According to r2SCAN, C replacing O, plus added H, near the interface of an amorphous Al₂O₃ layer on amorphous InGaZnO₄ (z = 0.1 Å into amorphous InGaZnO₄, with z = 0 at interface 2) (remark: one site in one model; includes a wider rearrangement of the stack; an unsure charge correction; its depth differs with its charge; the passivant doesn't stay bonded at the defect; not checked against measurements) has a binding energy (positive if bound) relative to interstitial H 4.7 Å into the amorphous InGaZnO₄, Fermi level at the VBM of amorphous InGaZnO₄ of -0.64 eV, a H binding energy relative to interstitial H 4.7 Å into a-InGaZnO₄, positive if bound, EF at midgap of a-InGaZnO₄ of -0.64 eV and a binding energy (positive if bound) relative to interstitial H 4.7 Å into the amorphous InGaZnO₄, Fermi level at the CBM of amorphous InGaZnO₄ of -0.64 eV.